Calculated properties

Calculations on RhPd3As2 in Ibam with DFT (r2SCAN) yield a number of electrons in occupied 4p states per As atom of 3.4 and an occupied As 4p band center relative to the Fermi level of -5.22 eV.

With DFT (r2SCAN), we obtain for cubic ZnSc2S4 in Fd-3m a number of electrons in occupied 3d states per Zn atom of 10, a centroid of the occupied Zn 3d PDOS (E_VBM = 0) of -6.30 eV, a number of electrons in occupied 3d states per Sc atom of 1.6, a number of electrons in occupied 3p states per S atom of 4.9 and a centroid of the occupied S 3p PDOS (E_VBM = 0) of -2.23 eV.

With r2SCAN+rVV10, we obtain for monoclinic Cu3Ga3Te4Se2 in C2 a number of electrons in occupied 3d states per Cu atom of 9.8, a centroid of the occupied Cu 3d PDOS (E_VBM = 0) of -2.26 eV, a number of electrons in occupied 4s states per Ga atom of 1.1, a centroid of the occupied Ga 4s PDOS (E_VBM = 0) of -7.57 eV, a number of electrons in occupied 4p states per Ga atom of 1.8 and a number of electrons in occupied 5s states per Te atom of 1.7.

Calculations on BaHfPt in P4/nmm with DFT (r2SCAN) yield a number of electrons in occupied 5p states per Ba atom of 6.0, an occupied Ba 5p band center relative to the Fermi level of -14.07 eV, a number of electrons in occupied 5d states per Hf atom of 3.2, an occupied Hf 5d band center relative to the Fermi level of -2.35 eV, a number of electrons in occupied 5d states per Pt atom of 8.9 and an occupied Pt 5d band center relative to the Fermi level of -3.95 eV.